Calculated properties

We ran DFT-HSE06 on a complex of a scandium-on-magnesium substitution and a titanium-on-magnesium substitution (Sc_Mg–Ti_Mg) in rock-salt MgO (charge +1, spin 1, about C2v symmetry, nucleus: O with 6 Mg at 2.08 to 2.11 Å, 4.7 Å from the atom with the most spin, mean of 2 alike) and found that its isotropic ¹⁷O hyperfine coupling a is -0.45 MHz, its axial ¹⁷O hyperfine coupling b (A∥ = a + 2b) is -0.14 MHz, its quadrupole coupling eQVzz/h of ¹⁷O is 0.19 MHz, its field-gradient asymmetry η is 0.15 and its net spin on the atom (in its Voronoi cell) is 0.001 electrons.

We ran transition-state theory on PBEsol on a lone Fe adatom at a square-microfaceted A step on Pt(111) (remark: the same calculation in r2SCAN+rVV10 missed its lab check on barriers) and found that its rate per path of descending the step by a hop (25 °C) is 780 s⁻¹, its rate per path of descending the step by a hop (100 °C) is 66000 s⁻¹, its rate per path of descending the step by a hop (250 °C) is 1e+07 s⁻¹ and its rate per path of descending the step by a hop (400 °C) is 1.7e+08 s⁻¹.

When an aluminum-on-indium substitution (Al_In) in GaInZnO4 (R3m, #160) (ordered host, 1×10²⁰ defects per cm³ in charge state 0) is calculated with HSE06 (partly with r2SCAN force constants) + T-matrix and Boltzmann transport (remark: the same calculation in r2SCAN missed its lab check; the real, disordered material conducts heat much less well), the lattice thermal conductivity at 300 K (along c) is 16.9 W/(m K).

We ran DFT-r2SCAN on a Zn atom (bonded to 4 O; 3.23 Å from the defect) at an O vacancy with one H 2.6 Å away (charge -1; as H on metal; the missing O was bonded to 3 In; the metals nearest to the vacant site are In at 1.5 Å, In at 2.0 Å, In at 2.3 Å, Ga at 3.1 Å and Zn at 3.2 Å) in amorphous 2:3:1 indium-gallium-zinc oxide (remark: not checked against measurements; a learned potential made the glass; metals trap two of the electrons, and in HSE06 such forms are almost never as stable as charge +1; without the cell's charged background, about 0.2 eV higher per unit of positive charge; with the core hole its sign may differ) and found that its initial-state Zn 1s binding-energy shift (relative to its element's mean in the defect-free film) is 0.24 eV and its initial-state Zn 1s binding-energy shift (relative to the same atom without the defect) is 0.03 eV.

We ran DFT-HSE06 on a bismuth-on-silicon substitution (Bi_Si) in β-Si3N4 (P6_3/m, #176) (charge 0, spin 1/2, about Cs symmetry, nucleus: N with 2 Si at 1.67 to 1.69 Å and 1 Bi at 2.11 Å, with the most spin, mean of 2 alike) (remark: this charge is never the stable one) and found that its principal ¹⁴N hyperfine value (smallest in size) is 45.3 MHz, its principal ¹⁴N hyperfine value (middle in size) is 45.7 MHz, its principal ¹⁴N hyperfine value (largest in size) is 82.2 MHz and its core-polarization part of the isotropic ¹⁴N hyperfine coupling is -11.5 MHz.

When the reaction Si-O + H2S → Si-SH + H-O of one molecule with one Si-O bond in amorphous HfSiO4 (at one 1.61 Å bond picked for a low transition state and for a low product, with the attacked Si bonded to 4 O, and the leaving O to 1 Si and 1 Hf at an angle of 137° to the bond, with the molecule beside it, before it reacts) is calculated with r2SCAN+rVV10 (remark: a learned potential made the glass; other bonds change too), the Bader charge of the attacked Si is 3.24 e, the Bader charge of the leaving O is -1.48 e, the Bader charge of the molecule's S is -0.06 e and the Bader charge of the transferred H is 0.05 e.

When Ir(Me-amd)(CO)2 adsorbed on Ir(111) precovered with 11.2 Al per nm² (1.61 nm² cell, Me-amd: N,N'-dimethylacetamidinate) is calculated with RPBE//rev-vdW-DF2 (remark: the same calculation in rev-vdW-DF2 missed its lab check on clean surfaces; the surface itself rearranges; an adsorbed state may be short-lived; the search may have missed a lower arrangement of the layer), the adsorption energy (negative if bound) is -2.03 eV.

We ran r2SCAN+rVV10 on Pca21-phase HfO2 with strontium on 3.12% of its cation sites, 1.56% of its O sites vacant to compensate and a further 1.56% vacant without compensation (no applied stress, Hf31SrO62 quasirandom supercell (one configuration), homogeneous reversal via polar-spacer layer interchange) and found that its mean travel of the anions relative to the cations is 0.543 Å and its effective charge of an anion over its travel is -1.97 e.

We ran r2SCAN+rVV10 on wurtzite-structure GaN containing 4.17 at.% calcium and 4.17 at.% germanium relative to total cations (zero stress, single Ga44Ca2Ge2N48 SQS, lowest-energy unconstrained switching path found, 48 f.u. reversed) and found that its volume per cation site (at the transition state) is 23.59 Å³, its c/a ratio (at the transition state) is 1.646 and its calculated band gap (at the transition state) is 2.07 eV.

We ran r2SCAN+rVV10 on NaCl-type BaO with 4 Ca substituted for Ba per 16 formula units (one special quasirandom structure, stress-free, space group P1, pseudo-cubic axes ordered a ≤ b ≤ c) (remark: not checked against measurements; includes local shifts around the defects) and found that its mean polar displacement of Ba along a is 0.042 Å, its mean polar displacement of Ba along b is 0.054 Å and its mean polar displacement of Ba along c is 0.062 Å.

When the etch step (*Si)2GeCl2 → the surface without it + GeCl2(g) (GeCl2 leaving; once the site has reacted with 1 HCl) on Cl/Si0.5Ge0.5(100)-(2×1) at a coverage of one Cl on each dimer atom (at the Ge that starts bonded to Cl at 2.17, Cl at 2.19, Si at 2.41 and Si at 2.43 Å, whose 2.43 Å bond breaks, whose 2.41 Å bond breaks, 1.22 nm² cell) is calculated with r2SCAN+rVV10 (remark: this method missed its lab check on barriers; includes the strain of a crowded layer; one random arrangement of the alloy), the activation barrier is 1.62 eV, the reverse barrier (from an intermediate) is 1.00 eV and the overall barrier (largest rise from any state to a later one, desorption included) is 2.13 eV.

We ran DFT-PBEsol on a nickel interstitial defect (Ni_i) in zinc-blende GaAs (F-43m, #216) (lowest-energy state along the hop path) (remark: the same calculation in r2SCAN missed its lab check) and found that its lowest principal value of the elastic dipole (positive if it expands the crystal) (charge 0) is 2.2 eV, its middle principal value of the elastic dipole (positive if it expands the crystal) (charge 0) is 2.2 eV and its highest principal value of the elastic dipole (positive if it expands the crystal) (charge 0) is 4.9 eV.

When a complex of a carbon-on-oxygen substitution and an oxygen monovacancy (C_O–V_O) in α-quartz GeO2 (lowest-energy state along the hop path) is calculated with DFT-r2SCAN (remark: a rival form or path lies close; not checked against measurements), the relaxation volume (charge 0) is -1.5 Å³.

We ran DD-r2SCAN on the sulfur–vacancy pair (S_C–V_C) in diamond (C) (total spin moment of 1 μB in the -1 charge state and 0 μB in the -2 charge state) (remark: such values missed their lab check) and found that its emission width at 0 K (electron capture at charge -1) is 0.30 eV and its emission width at 0 K (hole capture at charge -2) is 0.30 eV.

When the first transition state in the aqueous cleavage of the B-O bond of BF2-OSi(OH)3 (a cluster model of borosilicate glass) by two HF (3 further explicit waters, etchant at 1 mol/L, its parts already together, associative path; at this point: B-F forms and 3 H transfers) is calculated with B3LYP-D4/C-PCM, the B-O distance (bond to the leaving group) is 1.347 Å, the magnitude of the imaginary frequency is 189 cm-1, the B-F distance (forming bond) is 2.220 Å and the angle between the forming bond and the bond to the leaving group is 98 degrees.

When Ru-doped 2H-MoS2 (P63/mmc) with 4.17% of Mo sites substituted (7.7×10²⁰ cm⁻³) (bulk layered, fixed cell of the undoped crystal (r2SCAN+rVV10), periodic neutral dopants, C2v site, SOC excluded) is calculated with LAK on r2SCAN+rVV10 geometries (remark: not checked against measurements; another form is close in energy, and other methods may prefer it; the valence band edge is ill-defined), the calculated mean energy of the lowest impurity band in the gap (above the valence band edge) is 0.22 eV, the calculated bottom of the lowest impurity band in the gap (above the valence band edge) is 0.14 eV, the calculated top of the lowest impurity band in the gap (above the valence band edge) is 0.28 eV, the filling of the lowest impurity band in the gap is 100 %, the share on Ru of the lowest impurity band in the gap is 21 % and the share on Ru's neighbors of the lowest impurity band in the gap is 12 %.

When vacancy-mediated rhodium diffusion in VN (P-6m2, #187) (substitutional on the V site, paired with a V vacancy, chemical potentials limited by the elemental phases or spontaneous vacancy formation, competing compounds neglected) is calculated with DFT-r2SCAN (remark: this method missed its lab check; diffusion in real samples may be far faster), the activation energy of diffusion with equilibrium vacancies (V-rich) is 6.76 eV and the activation energy of diffusion with equilibrium vacancies (N-rich) is 4.05 eV.

When the gas-phase reaction SiI2(CH3)2 + HI → SiI3CH3 + CH4 is calculated with ωB97X-D3(BJ), the Si-I distance (new bond in the first product) is 2.41 Å, the Si-I Mayer bond order (new bond in the first product) is 1.19, the Hirshfeld charge on the Si in the first product is 0.23 e, the H-C distance (new bond in the second product) is 1.10 Å and the H-C Mayer bond order (new bond in the second product) is 1.00.

We ran DFT-r2SCAN on an O atom (bonded to 5 In; 2.93 Å from the defect) at an O vacancy with one H 2.1 Å away (charge -1; as H on metal; the missing O was bonded to 3 In; the metals nearest to the vacant site are In at 1.6 Å, In at 1.8 Å, In at 2.1 Å, In at 3.6 Å and In at 3.8 Å) in In2O3 in the amorphous phase (remark: not checked against measurements; a learned potential made the glass; it may ionize in a larger cell; metals trap two of the electrons, and in HSE06 such forms are almost never as stable as charge +1; without the cell's charged background, about 0.2 eV higher per unit of positive charge; with the core hole its sign may differ) and found that its initial-state O 1s binding-energy shift (relative to its element's mean in the defect-free film) is 0.23 eV and its initial-state O 1s binding-energy shift (relative to the same atom without the defect) is -0.04 eV.

When GaInS2Se in a single α-In2Se3-type layer with bottom-up stacking S, Ga, Se, In, S (geometry optimized from a polar guess, CN 4 metal at the bottom and CN 6 metal at the top) is calculated with r2SCAN+rVV10 (remark: another form is lower than the polar one), the lattice constant is 3.792 Å.

We ran optB88-vdW//rev-vdW-DF2 on decomposition of adsorbed Al(CH3)F2 to adsorbed AlF2 and adsorbed CH3 on Al/Ru-terminated RuAl(110) (remark: the same calculation in rev-vdW-DF2 missed its lab check) and found that its activation barrier from the adsorbed reactant is 0.02 eV and its energy of the transition state relative to the gas-phase reactant is -1.65 eV.

We ran DFT-PBEsol on Mo3Si (Pm-3n) (Cr3Si-type structure, in shear on (011) along [100], other stresses relaxed) and found that its true shear stress (at 1.4% shear strain) is 1.63 GPa, its true shear stress (at 3.5% shear strain) is 4.07 GPa, its true shear stress (at 7% shear strain) is 8.12 GPa, its true shear stress (at 10.5% shear strain) is 12.0 GPa, its true shear stress (at 14% shear strain) is 15.6 GPa and its true shear stress (at 17.5% shear strain) is 18.6 GPa.

When the NiSi(010) slab with one Hf atom substituted at the Ni site 5.0 Å below its Ni/Si-terminated surface (crystal axes b, a, c in order of increasing length) is calculated with r2SCAN+rVV10 on rescaled rev-vdW-DF2 geometries (remark: the same calculation in rev-vdW-DF2 missed its lab check on pure metals), the substitution energy (Hf taken from solid Hf, Ni returned to ferromagnetic solid Ni) is 2.38 eV.

We ran r2SCAN+rVV10 on 1L Al2Se2Te (α-In2Se3 prototype, bottom→top Se-Al-Te-Al-Se) (coherent polarization switching at fixed lattice, from fourfold-coordinated metal at the bottom and sixfold at the top, s = path length over all atoms) (remark: not checked against measurements) and found that its electrostatic potential step at s = 2.19 Å (vacuum above minus below) is -0.36 V and its electrostatic potential step at s = 2.51 Å (vacuum above minus below) is 0.00 V.